First-principles data

ScPb2SbO6 (P4/mmm); DFT (PBEsol); Debye temperature from elastic constants: 444.2 K
ordered Ge0.5Sn0.5Se2, two-dimensional structure, in the ZrSnSe4 lattice; WC; E_vac − E_CBM: 5.8 eV
bcc V, under 6 GPa; DFT (PBEsol); lattice constant a: 2.931 angstrom; D_calc: 6.721 g/cm³; ⟨d_NN⟩: 2.538 angstrom; minimum first-shell coordination distance d_min of V: 2.538 angstrom; longest V–X distance (X = first-shell neighbor): 2.538 angstrom; volumetric strain: -2.821 %; vs lab value: V (Im-3m) at ambient pressure: density 6.1 g/cm³ (293 K); V (bcc, Im-3m) at ambient pressure: a = 3.04 Å
Ni3Cu4 (C2/m), [010] axis strained by +1.5%, remaining dimensions unchanged; DFT (PBEsol); largest local spin magnetic moment μ_spin: 0.129 Bohr magnetons; ΔE vs. the undeformed cell: 2.035 meV per atom; tension-positive uniaxial stress: 4.447 GPa